Relaxed structures from a DFT study of Ir(acac)(CO)2 adsorbed on Ir(111) precovered with 15.5 Zn per nm²

They can include metastable forms and reference structures, such as a clean host or a free molecule. Learned potentials proposed many of the starting structures, and made any amorphous part.

A slab (C7H7Ir151O4Zn25), relaxed in rev-vdW-DF2 with the first 100 atoms held:
194
Lattice="13.643 0 0 -6.8215 11.8152 0 0 0 30" pbc="T T F"
Ir 1.364 0.788 6
Ir 4.093 0.788 6
Ir 6.821 0.788 6
Ir 9.55 0.788 6
Ir 12.279 0.788 6
Ir 0 3.151 6
Ir 2.729 3.151 6
Ir 5.457 3.151 6
Ir 8.186 3.151 6
Ir 10.914 3.151 6
Ir -1.364 5.514 6
Ir 1.364 5.514 6
Ir 4.093 5.514 6
Ir 6.822 5.514 6
Ir 9.55 5.514 6
Ir -2.729 7.877 6
Ir 0 7.877 6
Ir 2.729 7.877 6
Ir 5.457 7.877 6
Ir 8.186 7.877 6
Ir -4.093 10.24 6
Ir -1.364 10.24 6
Ir 1.364 10.24 6
Ir 4.093 10.24 6
Ir 6.822 10.24 6
Ir 0 0 8.228
Ir 2.729 0 8.228
Ir 5.457 0 8.228
Ir 8.186 0 8.228
Ir 10.914 0 8.228
Ir -1.364 2.363 8.228
Ir 1.364 2.363 8.228
Ir 4.093 2.363 8.228
Ir 6.822 2.363 8.228
Ir 9.55 2.363 8.228
Ir -2.729 4.726 8.228
Ir 0 4.726 8.228
Ir 2.729 4.726 8.228
Ir 5.457 4.726 8.228
Ir 8.186 4.726 8.228
Ir -4.093 7.089 8.228
Ir -1.364 7.089 8.228
Ir 1.364 7.089 8.228
Ir 4.093 7.089 8.228
Ir 6.821 7.089 8.228
Ir -5.457 9.452 8.228
Ir -2.729 9.452 8.228
Ir 0 9.452 8.228
Ir 2.729 9.452 8.228
Ir 5.457 9.452 8.228
Ir 0 1.575 10.456
Ir 2.729 1.575 10.456
Ir 5.457 1.575 10.456
Ir 8.186 1.575 10.456
Ir 10.914 1.575 10.456
Ir -1.364 3.938 10.456
Ir 1.364 3.938 10.456
Ir 4.093 3.938 10.456
Ir 6.822 3.938 10.456
Ir 9.55 3.938 10.456
Ir -2.729 6.301 10.456
Ir 0 6.301 10.456
Ir 2.729 6.301 10.456
Ir 5.457 6.301 10.456
Ir 8.186 6.301 10.456
Ir -4.093 8.665 10.456
Ir -1.364 8.665 10.456
Ir 1.364 8.665 10.456
Ir 4.093 8.665 10.456
Ir 6.821 8.665 10.456
Ir -5.457 11.027 10.456
Ir -2.729 11.027 10.456
Ir 0 11.027 10.456
Ir 2.729 11.027 10.456
Ir 5.457 11.027 10.456
Ir 1.364 0.788 12.684
Ir 4.093 0.788 12.684
Ir 6.821 0.788 12.684
Ir 9.55 0.788 12.684
Ir 12.279 0.788 12.684
Ir 0 3.151 12.684
Ir 2.729 3.151 12.684
Ir 5.457 3.151 12.684
Ir 8.186 3.151 12.684
Ir 10.914 3.151 12.684
Ir -1.364 5.514 12.684
Ir 1.364 5.514 12.684
Ir 4.093 5.514 12.684
Ir 6.822 5.514 12.684
Ir 9.55 5.514 12.684
Ir -2.729 7.877 12.684
Ir 0 7.877 12.684
Ir 2.729 7.877 12.684
Ir 5.457 7.877 12.684
Ir 8.186 7.877 12.684
Ir -4.093 10.24 12.684
Ir -1.364 10.24 12.684
Ir 1.364 10.24 12.684
Ir 4.093 10.24 12.684
Ir 6.822 10.24 12.684
Ir 8.188 0.003 14.903
Ir 10.916 0 14.897
Ir -1.362 2.37 14.91
Ir 1.369 2.362 14.894
Ir 4.098 2.362 14.898
Ir 6.829 2.368 14.908
Ir 9.554 2.374 14.918
Ir -2.728 4.724 14.935
Ir -0.002 4.721 14.912
Ir 2.734 4.726 14.891
Ir 5.467 4.722 14.909
Ir 8.198 4.721 14.923
Ir -4.085 7.079 14.915
Ir -1.364 7.083 14.908
Ir 1.36 7.083 14.91
Ir 4.097 7.086 14.892
Ir 6.827 7.085 14.902
Ir -5.453 9.448 14.895
Ir -2.726 9.448 14.896
Ir 0.004 9.45 14.893
Ir 2.73 9.447 14.881
Ir 5.457 9.45 14.885
Ir -6.818 11.811 14.89
Ir -4.088 11.814 14.898
Ir -1.361 11.813 14.896
Ir 0.009 1.564 17.105
Ir 2.728 1.576 17.12
Ir 5.452 1.572 17.116
Ir 8.18 1.566 17.127
Ir 10.918 1.556 17.111
Ir 1.377 3.936 17.107
Ir 4.088 3.939 17.118
Ir 0.003 6.301 17.144
Ir 2.73 6.301 17.114
Ir 5.447 6.306 17.124
Ir 8.157 6.319 17.126
Ir -4.099 8.677 17.111
Ir -1.357 8.676 17.101
Ir 1.366 8.668 17.111
Ir 4.086 8.667 17.105
Ir 6.807 8.677 17.1
Ir -5.459 11.03 17.116
Ir -2.73 11.031 17.121
Ir -0.004 11.027 17.116
Ir 2.727 11.015 17.102
Ir 5.457 11.024 17.108
Ir -1.351 3.938 17.175
Ir 6.812 3.942 17.154
Ir 9.555 3.922 17.217
Ir -2.705 6.317 17.169
Zn 9.469 5.582 19.167
Zn 9.55 0.704 19.256
Zn 12.312 0.74 19.299
Zn 1.382 0.774 19.316
Zn 4.093 0.788 19.312
Zn 6.803 0.759 19.309
Zn 10.997 3.025 19.297
Zn 0.09 3.101 19.273
Zn 2.747 3.148 19.32
Zn 5.425 3.144 19.305
Zn 8.122 3.078 19.324
Zn 1.397 5.511 19.301
Zn 4.079 5.519 19.31
Zn 6.752 5.569 19.35
Zn 0.023 7.905 19.29
Zn 2.722 7.877 19.308
Zn 5.411 7.909 19.297
Zn -2.719 8.007 19.268
Zn 8.116 7.983 19.265
Zn 1.364 10.228 19.31
Zn 4.088 10.227 19.308
Zn -4.101 10.269 19.32
Zn -1.353 10.258 19.321
Zn 6.804 10.257 19.313
Zn -1.306 5.512 19.389
O 10.095 6.103 20.984
O 8.713 3.715 21.324
C -2.329 5.397 21.29
C 11.102 3.983 21.637
C 9.929 3.266 21.744
Ir 8.21 5.681 21.82
H 9.247 1.223 21.868
H -1.658 3.485 22.049
H -1.363 7.181 22.062
C 9.868 1.938 22.433
C -1.557 6.142 22.368
C 7.951 7.418 22.415
H 10.865 1.504 22.583
C 6.606 5.155 22.585
H -0.589 5.656 22.562
O 7.799 8.469 22.872
O 5.628 4.831 23.107
H -2.136 6.157 23.311
H 9.384 2.073 23.415

A slab (C7H7Ir151O4Zn25), relaxed in rev-vdW-DF2 with the first 100 atoms held:
194
Lattice="13.643 0 0 -6.8215 11.8152 0 0 0 30" pbc="T T F"
Ir 1.364 0.788 6
Ir 4.093 0.788 6
Ir 6.821 0.788 6
Ir 9.55 0.788 6
Ir 12.279 0.788 6
Ir 0 3.151 6
Ir 2.729 3.151 6
Ir 5.457 3.151 6
Ir 8.186 3.151 6
Ir 10.914 3.151 6
Ir -1.364 5.514 6
Ir 1.364 5.514 6
Ir 4.093 5.514 6
Ir 6.822 5.514 6
Ir 9.55 5.514 6
Ir -2.729 7.877 6
Ir 0 7.877 6
Ir 2.729 7.877 6
Ir 5.457 7.877 6
Ir 8.186 7.877 6
Ir -4.093 10.24 6
Ir -1.364 10.24 6
Ir 1.364 10.24 6
Ir 4.093 10.24 6
Ir 6.822 10.24 6
Ir 0 0 8.228
Ir 2.729 0 8.228
Ir 5.457 0 8.228
Ir 8.186 0 8.228
Ir 10.914 0 8.228
Ir -1.364 2.363 8.228
Ir 1.364 2.363 8.228
Ir 4.093 2.363 8.228
Ir 6.822 2.363 8.228
Ir 9.55 2.363 8.228
Ir -2.729 4.726 8.228
Ir 0 4.726 8.228
Ir 2.729 4.726 8.228
Ir 5.457 4.726 8.228
Ir 8.186 4.726 8.228
Ir -4.093 7.089 8.228
Ir -1.364 7.089 8.228
Ir 1.364 7.089 8.228
Ir 4.093 7.089 8.228
Ir 6.821 7.089 8.228
Ir -5.457 9.452 8.228
Ir -2.729 9.452 8.228
Ir 0 9.452 8.228
Ir 2.729 9.452 8.228
Ir 5.457 9.452 8.228
Ir 0 1.575 10.456
Ir 2.729 1.575 10.456
Ir 5.457 1.575 10.456
Ir 8.186 1.575 10.456
Ir 10.914 1.575 10.456
Ir -1.364 3.938 10.456
Ir 1.364 3.938 10.456
Ir 4.093 3.938 10.456
Ir 6.822 3.938 10.456
Ir 9.55 3.938 10.456
Ir -2.729 6.301 10.456
Ir 0 6.301 10.456
Ir 2.729 6.301 10.456
Ir 5.457 6.301 10.456
Ir 8.186 6.301 10.456
Ir -4.093 8.665 10.456
Ir -1.364 8.665 10.456
Ir 1.364 8.665 10.456
Ir 4.093 8.665 10.456
Ir 6.821 8.665 10.456
Ir -5.457 11.027 10.456
Ir -2.729 11.027 10.456
Ir 0 11.027 10.456
Ir 2.729 11.027 10.456
Ir 5.457 11.027 10.456
Ir 1.364 0.788 12.684
Ir 4.093 0.788 12.684
Ir 6.821 0.788 12.684
Ir 9.55 0.788 12.684
Ir 12.279 0.788 12.684
Ir 0 3.151 12.684
Ir 2.729 3.151 12.684
Ir 5.457 3.151 12.684
Ir 8.186 3.151 12.684
Ir 10.914 3.151 12.684
Ir -1.364 5.514 12.684
Ir 1.364 5.514 12.684
Ir 4.093 5.514 12.684
Ir 6.822 5.514 12.684
Ir 9.55 5.514 12.684
Ir -2.729 7.877 12.684
Ir 0 7.877 12.684
Ir 2.729 7.877 12.684
Ir 5.457 7.877 12.684
Ir 8.186 7.877 12.684
Ir -4.093 10.24 12.684
Ir -1.364 10.24 12.684
Ir 1.364 10.24 12.684
Ir 4.093 10.24 12.684
Ir 6.822 10.24 12.684
Ir -1.36 2.364 14.908
Ir 1.368 2.36 14.9
Ir 4.097 2.36 14.9
Ir 6.826 2.361 14.901
Ir 9.555 2.36 14.9
Ir -2.723 4.724 14.905
Ir 0.003 4.724 14.905
Ir 2.733 4.724 14.9
Ir 5.462 4.723 14.9
Ir 8.19 4.724 14.9
Ir -4.085 7.085 14.908
Ir -1.36 7.085 14.905
Ir 1.365 7.085 14.906
Ir 4.098 7.087 14.898
Ir 6.826 7.087 14.898
Ir -2.725 9.449 14.901
Ir 0.005 9.449 14.9
Ir 5.461 9.45 14.901
Ir -5.455 9.45 14.899
Ir 2.734 9.45 14.898
Ir -6.818 11.811 14.899
Ir -4.089 11.812 14.9
Ir -1.361 11.813 14.9
Ir 1.368 11.813 14.9
Ir 4.097 11.812 14.899
Ir -0.001 1.573 17.119
Ir 2.727 1.576 17.122
Ir 5.455 1.576 17.122
Ir 8.183 1.577 17.123
Ir 10.911 1.573 17.12
Ir -1.366 3.946 17.145
Ir 1.364 3.938 17.119
Ir 4.091 3.938 17.12
Ir 6.819 3.939 17.123
Ir 9.546 3.938 17.114
Ir -2.725 6.3 17.143
Ir -0.007 6.3 17.141
Ir 2.73 6.304 17.117
Ir 5.456 6.303 17.12
Ir 8.181 6.303 17.12
Ir -4.098 8.668 17.119
Ir -1.367 8.667 17.119
Ir 1.365 8.667 17.117
Ir 4.09 8.665 17.121
Ir 6.819 8.665 17.122
Ir -5.459 11.028 17.123
Ir -2.731 11.029 17.122
Ir -0.003 11.03 17.12
Ir 2.727 11.029 17.119
Ir 5.455 11.028 17.122
Zn 1.367 0.783 19.314
Zn 4.095 0.787 19.312
Zn 6.822 0.787 19.311
Zn 9.55 0.783 19.312
Zn 12.279 0.783 19.308
Zn 0.013 3.131 19.295
Zn 2.734 3.145 19.308
Zn 5.458 3.149 19.31
Zn 8.184 3.148 19.314
Zn 10.901 3.14 19.288
Zn 1.384 5.509 19.287
Zn 4.101 5.514 19.299
Zn 6.819 5.513 19.313
Zn 9.536 5.505 19.288
Zn -2.738 7.895 19.294
Zn 0.007 7.894 19.288
Zn 2.73 7.875 19.316
Zn 5.457 7.876 19.312
Zn 8.183 7.877 19.309
Zn -4.094 10.242 19.314
Zn -1.366 10.245 19.309
Zn 1.37 10.244 19.299
Zn 4.093 10.237 19.312
Zn 6.821 10.238 19.311
Zn -1.349 5.521 19.429
H 3.389 4.473 22.237
H 0.166 10.128 22.242
Ir -1.01 5.713 22.415
C -1.501 3.934 22.545
C -2.79 6.203 22.545
O 0.962 5.188 22.564
O -0.453 7.677 22.561
O 11.856 2.828 22.72
O 9.756 6.522 22.721
C 1.963 5.97 22.788
C 0.731 8.137 22.786
H 4.123 5.949 22.949
C 1.899 7.367 22.871
H 1.817 10.006 22.939
C 3.269 5.263 22.994
C 0.791 9.622 22.992
H 2.832 7.898 23.053
H 3.257 4.769 23.979
H 0.37 9.863 23.982

A slab (C7H7Ir151O4Zn25), relaxed in rev-vdW-DF2 with the first 100 atoms held:
194
Lattice="13.643 0 0 -6.8215 11.8152 0 0 0 30" pbc="T T F"
Ir 1.364 0.788 6
Ir 4.093 0.788 6
Ir 6.821 0.788 6
Ir 9.55 0.788 6
Ir 12.279 0.788 6
Ir 0 3.151 6
Ir 2.729 3.151 6
Ir 5.457 3.151 6
Ir 8.186 3.151 6
Ir 10.914 3.151 6
Ir -1.364 5.514 6
Ir 1.364 5.514 6
Ir 4.093 5.514 6
Ir 6.822 5.514 6
Ir 9.55 5.514 6
Ir -2.729 7.877 6
Ir 0 7.877 6
Ir 2.729 7.877 6
Ir 5.457 7.877 6
Ir 8.186 7.877 6
Ir -4.093 10.24 6
Ir -1.364 10.24 6
Ir 1.364 10.24 6
Ir 4.093 10.24 6
Ir 6.822 10.24 6
Ir 0 0 8.228
Ir 2.729 0 8.228
Ir 5.457 0 8.228
Ir 8.186 0 8.228
Ir 10.914 0 8.228
Ir -1.364 2.363 8.228
Ir 1.364 2.363 8.228
Ir 4.093 2.363 8.228
Ir 6.822 2.363 8.228
Ir 9.55 2.363 8.228
Ir -2.729 4.726 8.228
Ir 0 4.726 8.228
Ir 2.729 4.726 8.228
Ir 5.457 4.726 8.228
Ir 8.186 4.726 8.228
Ir -4.093 7.089 8.228
Ir -1.364 7.089 8.228
Ir 1.364 7.089 8.228
Ir 4.093 7.089 8.228
Ir 6.821 7.089 8.228
Ir -5.457 9.452 8.228
Ir -2.729 9.452 8.228
Ir 0 9.452 8.228
Ir 2.729 9.452 8.228
Ir 5.457 9.452 8.228
Ir 0 1.575 10.456
Ir 2.729 1.575 10.456
Ir 5.457 1.575 10.456
Ir 8.186 1.575 10.456
Ir 10.914 1.575 10.456
Ir -1.364 3.938 10.456
Ir 1.364 3.938 10.456
Ir 4.093 3.938 10.456
Ir 6.822 3.938 10.456
Ir 9.55 3.938 10.456
Ir -2.729 6.301 10.456
Ir 0 6.301 10.456
Ir 2.729 6.301 10.456
Ir 5.457 6.301 10.456
Ir 8.186 6.301 10.456
Ir -4.093 8.665 10.456
Ir -1.364 8.665 10.456
Ir 1.364 8.665 10.456
Ir 4.093 8.665 10.456
Ir 6.821 8.665 10.456
Ir -5.457 11.027 10.456
Ir -2.729 11.027 10.456
Ir 0 11.027 10.456
Ir 2.729 11.027 10.456
Ir 5.457 11.027 10.456
Ir 1.364 0.788 12.684
Ir 4.093 0.788 12.684
Ir 6.821 0.788 12.684
Ir 9.55 0.788 12.684
Ir 12.279 0.788 12.684
Ir 0 3.151 12.684
Ir 2.729 3.151 12.684
Ir 5.457 3.151 12.684
Ir 8.186 3.151 12.684
Ir 10.914 3.151 12.684
Ir -1.364 5.514 12.684
Ir 1.364 5.514 12.684
Ir 4.093 5.514 12.684
Ir 6.822 5.514 12.684
Ir 9.55 5.514 12.684
Ir -2.729 7.877 12.684
Ir 0 7.877 12.684
Ir 2.729 7.877 12.684
Ir 5.457 7.877 12.684
Ir 8.186 7.877 12.684
Ir -4.093 10.24 12.684
Ir -1.364 10.24 12.684
Ir 1.364 10.24 12.684
Ir 4.093 10.24 12.684
Ir 6.822 10.24 12.684
Ir 10.918 0.001 14.907
Ir -1.361 2.361 14.906
Ir 1.368 2.361 14.9
Ir 4.097 2.36 14.901
Ir 6.826 2.361 14.901
Ir 9.556 2.361 14.904
Ir -2.724 4.722 14.904
Ir 0.001 4.722 14.907
Ir 2.734 4.724 14.898
Ir 5.461 4.724 14.898
Ir 8.194 4.722 14.908
Ir -4.089 7.086 14.901
Ir -1.36 7.086 14.901
Ir 1.37 7.088 14.899
Ir 4.098 7.086 14.9
Ir 6.825 7.087 14.898
Ir -5.453 9.45 14.901
Ir -2.724 9.45 14.902
Ir 0.004 9.45 14.901
Ir 2.733 9.448 14.899
Ir 5.461 9.448 14.899
Ir -6.818 11.813 14.9
Ir -4.088 11.813 14.9
Ir -1.36 11.813 14.902
Ir 1.369 11.813 14.901
Ir 0 1.575 17.119
Ir 2.727 1.575 17.121
Ir 5.455 1.576 17.123
Ir 8.183 1.576 17.119
Ir 10.912 1.582 17.144
Ir -1.372 3.937 17.144
Ir 1.366 3.941 17.117
Ir 4.092 3.94 17.12
Ir 6.816 3.941 17.119
Ir 9.555 3.936 17.139
Ir -2.73 6.304 17.119
Ir 0 6.305 17.118
Ir 2.727 6.303 17.12
Ir 5.456 6.302 17.122
Ir 8.181 6.305 17.119
Ir -4.095 8.666 17.123
Ir -1.366 8.666 17.123
Ir 1.363 8.665 17.123
Ir 4.091 8.665 17.12
Ir 6.82 8.665 17.12
Ir -5.458 11.029 17.121
Ir -2.731 11.029 17.123
Ir -0.002 11.029 17.123
Ir 2.726 11.025 17.118
Ir 5.456 11.025 17.117
Zn 1.367 0.787 19.319
Zn 4.092 0.787 19.313
Zn 6.819 0.786 19.311
Zn 9.539 0.769 19.293
Zn 12.288 0.77 19.289
Zn 2.737 3.149 19.299
Zn 0.02 3.151 19.288
Zn 5.455 3.15 19.312
Zn 8.173 3.155 19.289
Zn -1.353 5.534 19.294
Zn 1.369 5.518 19.305
Zn 4.095 5.514 19.31
Zn 6.821 5.514 19.313
Zn 9.54 5.523 19.289
Zn -2.728 7.88 19.311
Zn 0.003 7.88 19.313
Zn 2.731 7.875 19.311
Zn 5.458 7.876 19.31
Zn 8.185 7.879 19.312
Zn -4.093 10.241 19.313
Zn -1.364 10.24 19.311
Zn 1.363 10.236 19.313
Zn 4.092 10.234 19.307
Zn 6.827 10.234 19.299
Zn 10.931 3.142 19.425
H 2.059 4.211 22.243
H 5.726 10.345 22.23
Ir 11.312 2.936 22.402
O 11.886 0.976 22.545
C 9.537 2.434 22.544
O -0.361 3.475 22.547
C 10.809 4.712 22.544
O 8.444 2.11 22.729
O -3.129 5.813 22.728
C 13.07 0.526 22.791
C 0.643 2.703 22.791
C 0.587 1.306 22.889
H 2.803 2.743 22.963
C 1.942 3.422 23.001
H 7.347 10.484 22.988
C 6.316 10.858 23.002
H 1.522 0.784 23.088
H 1.921 3.917 23.985
H 5.859 10.615 23.975

A slab (C7H7Ir151O4Zn25), relaxed in rev-vdW-DF2 with the first 100 atoms held:
194
Lattice="13.643 0 0 -6.8215 11.8152 0 0 0 30" pbc="T T F"
Ir 1.364 0.788 6
Ir 4.093 0.788 6
Ir 6.821 0.788 6
Ir 9.55 0.788 6
Ir 12.279 0.788 6
Ir 0 3.151 6
Ir 2.729 3.151 6
Ir 5.457 3.151 6
Ir 8.186 3.151 6
Ir 10.914 3.151 6
Ir -1.364 5.514 6
Ir 1.364 5.514 6
Ir 4.093 5.514 6
Ir 6.822 5.514 6
Ir 9.55 5.514 6
Ir -2.729 7.877 6
Ir 0 7.877 6
Ir 2.729 7.877 6
Ir 5.457 7.877 6
Ir 8.186 7.877 6
Ir -4.093 10.24 6
Ir -1.364 10.24 6
Ir 1.364 10.24 6
Ir 4.093 10.24 6
Ir 6.822 10.24 6
Ir 0 0 8.228
Ir 2.729 0 8.228
Ir 5.457 0 8.228
Ir 8.186 0 8.228
Ir 10.914 0 8.228
Ir -1.364 2.363 8.228
Ir 1.364 2.363 8.228
Ir 4.093 2.363 8.228
Ir 6.822 2.363 8.228
Ir 9.55 2.363 8.228
Ir -2.729 4.726 8.228
Ir 0 4.726 8.228
Ir 2.729 4.726 8.228
Ir 5.457 4.726 8.228
Ir 8.186 4.726 8.228
Ir -4.093 7.089 8.228
Ir -1.364 7.089 8.228
Ir 1.364 7.089 8.228
Ir 4.093 7.089 8.228
Ir 6.821 7.089 8.228
Ir -5.457 9.452 8.228
Ir -2.729 9.452 8.228
Ir 0 9.452 8.228
Ir 2.729 9.452 8.228
Ir 5.457 9.452 8.228
Ir 0 1.575 10.456
Ir 2.729 1.575 10.456
Ir 5.457 1.575 10.456
Ir 8.186 1.575 10.456
Ir 10.914 1.575 10.456
Ir -1.364 3.938 10.456
Ir 1.364 3.938 10.456
Ir 4.093 3.938 10.456
Ir 6.822 3.938 10.456
Ir 9.55 3.938 10.456
Ir -2.729 6.301 10.456
Ir 0 6.301 10.456
Ir 2.729 6.301 10.456
Ir 5.457 6.301 10.456
Ir 8.186 6.301 10.456
Ir -4.093 8.665 10.456
Ir -1.364 8.665 10.456
Ir 1.364 8.665 10.456
Ir 4.093 8.665 10.456
Ir 6.821 8.665 10.456
Ir -5.457 11.027 10.456
Ir -2.729 11.027 10.456
Ir 0 11.027 10.456
Ir 2.729 11.027 10.456
Ir 5.457 11.027 10.456
Ir 1.364 0.788 12.684
Ir 4.093 0.788 12.684
Ir 6.821 0.788 12.684
Ir 9.55 0.788 12.684
Ir 12.279 0.788 12.684
Ir 0 3.151 12.684
Ir 2.729 3.151 12.684
Ir 5.457 3.151 12.684
Ir 8.186 3.151 12.684
Ir 10.914 3.151 12.684
Ir -1.364 5.514 12.684
Ir 1.364 5.514 12.684
Ir 4.093 5.514 12.684
Ir 6.822 5.514 12.684
Ir 9.55 5.514 12.684
Ir -2.729 7.877 12.684
Ir 0 7.877 12.684
Ir 2.729 7.877 12.684
Ir 5.457 7.877 12.684
Ir 8.186 7.877 12.684
Ir -4.093 10.24 12.684
Ir -1.364 10.24 12.684
Ir 1.364 10.24 12.684
Ir 4.093 10.24 12.684
Ir 6.822 10.24 12.684
Ir -1.359 2.361 14.9
Ir 1.369 2.364 14.907
Ir 4.097 2.361 14.9
Ir 6.826 2.361 14.902
Ir 9.554 2.36 14.9
Ir -2.724 4.724 14.9
Ir 0.006 4.724 14.906
Ir 2.732 4.724 14.904
Ir 5.462 4.724 14.9
Ir 8.19 4.723 14.901
Ir -4.09 7.088 14.899
Ir -1.357 7.085 14.907
Ir 1.368 7.085 14.904
Ir 4.094 7.085 14.908
Ir 6.826 7.087 14.898
Ir -5.454 9.45 14.9
Ir 0.004 9.449 14.901
Ir 2.733 9.45 14.901
Ir 5.462 9.45 14.898
Ir -2.726 9.451 14.898
Ir -6.817 11.812 14.899
Ir -4.088 11.811 14.898
Ir -1.36 11.813 14.901
Ir 1.368 11.813 14.902
Ir 4.097 11.813 14.901
Ir -0.002 1.573 17.117
Ir 2.728 1.573 17.118
Ir 5.455 1.576 17.123
Ir 8.184 1.577 17.123
Ir 10.911 1.577 17.121
Ir -1.368 3.938 17.119
Ir 1.362 3.945 17.144
Ir 4.093 3.939 17.119
Ir 6.82 3.939 17.123
Ir 9.548 3.938 17.121
Ir -2.734 6.304 17.117
Ir 0.002 6.3 17.143
Ir 2.72 6.299 17.14
Ir 5.458 6.303 17.119
Ir 8.183 6.303 17.12
Ir -4.095 8.666 17.12
Ir -1.369 8.669 17.117
Ir 1.363 8.667 17.119
Ir 4.093 8.668 17.119
Ir 6.819 8.665 17.122
Ir -5.459 11.028 17.12
Ir -2.731 11.029 17.123
Ir -0.002 11.029 17.123
Ir 2.727 11.029 17.123
Ir 5.455 11.027 17.12
Zn 1.368 0.782 19.307
Zn 4.097 0.784 19.314
Zn 6.824 0.788 19.311
Zn 9.552 0.789 19.313
Zn 12.276 0.782 19.298
Zn -0.006 3.132 19.29
Zn 2.743 3.132 19.294
Zn 5.462 3.149 19.312
Zn 10.915 3.15 19.319
Zn 8.189 3.15 19.313
Zn -1.383 5.514 19.289
Zn 4.107 5.517 19.29
Zn 6.826 5.513 19.313
Zn 9.544 5.512 19.298
Zn -2.731 7.881 19.306
Zn -0.009 7.898 19.292
Zn 2.741 7.886 19.29
Zn 5.461 7.877 19.313
Zn 8.187 7.877 19.31
Zn -4.093 10.238 19.311
Zn -1.364 10.243 19.314
Zn 1.367 10.243 19.311
Zn 4.096 10.242 19.312
Zn 6.823 10.239 19.31
Zn 1.348 5.506 19.423
H -0.281 0.887 22.213
H -3.499 6.514 22.232
Ir 0.916 5.31 22.398
O 0.368 3.342 22.541
C 2.697 4.833 22.541
O -1.061 5.823 22.541
C 1.394 7.093 22.54
O 3.795 4.522 22.727
O 1.673 8.198 22.726
C -0.81 2.877 22.791
C -2.055 5.037 22.789
C -1.98 3.642 22.89
H 11.758 1.009 23.012
C 12.785 1.393 23.002
H 9.43 5.046 22.98
C 10.28 5.739 23
H 10.736 3.108 23.093
H -0.374 1.152 23.962
H -3.34 6.251 23.976
